Task: estimate the r2SCAN+rVV10 result for Hf0.5Zr0.5O2:Ce (6.25 cat%) in the monoclinic P21/c phase (polar-phase (001) in-plane lattice, ε_∥ = -3%, this phase in its lowest-energy epitaxial orientation, single quasirandom Hf15Zr15Ce2O64 supercell).
Answer: Born effective charge Z* of Ce (average) 5.56 e, Born effective charge Z* of Hf (average) 5.24 e, Born effective charge Z* of Zr (average) 5.30 e and Born effective charge Z* of O (average) -2.64 e

Q: What does r2SCAN+rVV10 give for HfO2:Ce (6.25 cat%) in the monoclinic P21/c phase (polar-phase (111) in-plane lattice, ε_∥ = +1%, this phase in its lowest-energy epitaxial orientation, single quasirandom Hf30Ce2O64 supercell) (remark: the monoclinic phase is strongly distorted)?
A: The Born effective charge Z* of Ce (average) is 5.38 e, the Born effective charge Z* of Hf (average) is 5.26 e and the Born effective charge Z* of O (average) is -2.63 e.

Task: estimate the r2SCAN+rVV10 result for ZrO2:Ce (12.5 cat%) in the monoclinic P21/c phase (polar-phase (001) in-plane lattice, ε_∥ = -2%, this phase in its lowest-energy epitaxial orientation, single quasirandom Zr28Ce4O64 supercell) (remark: the monoclinic phase is strongly distorted).
Answer: Born effective charge Z* of Ce (average) 5.49 e, Born effective charge Z* of Zr (average) 5.39 e and Born effective charge Z* of O (average) -2.70 e